First-principles data

PBE predicts that Cu1 P2 Sn1 in I-42d has a softest optical mode frequency at q = 0 (negative if unstable) of 86.69 cm⁻¹.
LDA predicts that Sn4Se5S3 in Cm (+3% uniaxial strain along [001]) (remark: doubtful) has an average electron effective mass of 0.46 mₑ.
PBE predicts that Bi1 K1 O2 in R-3m has an average electron effective mass of 0.35 mₑ.
MACE-MPA-0+D3(BJ) (machine-learned potential) gives As1 Ga6 P4 Sb1 in Cm a softest optical mode frequency at q = 0 (negative if unstable) of 67.83 cm⁻¹.
PBE+D3(BJ) predicts that berndtite (SnS<sub>2</sub>) in P-3m1 (-1.2% axial strain in the [1-100] direction) has a softest optical mode frequency at q = 0 (negative if unstable) of 199.5 cm⁻¹ and an average electronic part of the relative permittivity of 8.056. In experiments on unstrained SnS2 (P-3m1), the electronic permittivity is 5.7 (along c, infrared reflectivity).
revPBE predicts that As1 Fe6 Sn1 in P-6m2 (biaxial ε<sub>∥</sub> = -3%, (0001) plane) has a net spin moment of 1.7 μB/atom.
PBEsol gives ordered In<sub>0.2</sub>Ga<sub>0.8</sub>As in I-4m2 a Hill-averaged shear modulus G<sub>H</sub> of 38.47 GPa, an E<sub>Hill</sub> of 96.65 GPa, a single-crystal elastic constant C11 of 124.3 GPa, a single-crystal elastic constant C12 of 24.75 GPa, a single-crystal elastic constant C13 of 48.46 GPa and a single-crystal elastic constant C33 of 102.7 GPa.
LDA predicts that Mo2 Te8 Ti1 W1 in Cm (biaxial ε<sub>∥</sub> = +1%, (100) plane) has a mean density of states in a window of roughly ±0.4 eV centred on E<sub>F</sub> of 0.422 states/eV per atom.